Calculated properties

Task: estimate the WC result for the point defect V_Pt^0 (site 6 of 7) in Pt11In5 (space group No. 10) (supercell size: 32 atoms, chemical potential limit: Pt-rich) (remark: doubtful: it includes the strain energy of another functional's geometry).
Answer: E_f 1.2 eV